Simulation summary

* Ru(0001) surface with a monolayer of hydrogen adsorbed at fcc hollow sites, surface Ru atom (bonded to 2 H and 9 Ru, and to N of the adsorbate; 0.1 Å above the adsorbate-free surface's top heavy atom; one of 2 alike) beside intact adsorbed Al(NMe2)3, θ = 0.99 nm⁻²: PBEsol ΔSCF on r2SCAN+rVV10 geometries (remark: its lab check passed, but had no case like this; a bond of the surface opens) BE(Ru 3d5/2) relative to the Fermi edge with single-line experimental calibration 279.89 eV, E_B(Ru 3d5/2) − E_B(substrate Ru 3d5/2) -0.10 eV